HSE06 run on GeO₂/Ge(110) interface with a nearby oxygen vacancy, distance to interface 1 = 0.6 Å, in a-GeO₂, Ge coordination number 2 (remark: one site in one model; one charge is only metastable; this method missed its lab check) finished: (+2/0) charge transition level above the VBM of amorphous GeO₂ = 2.53 eV, energy from the +2/0 transition level up to the amorphous GeO₂ CBM = 2.66 eV, ε(+1/0) − E_VBM, Ge = -0.84 eV, EC − Et (+1/0, Ge) = 1.51 eV, (+1/0) charge transition level above the VBM of amorphous GeO₂ = 2.36 eV, energy from the +1/0 transition level up to the amorphous GeO₂ CBM = 2.82 eV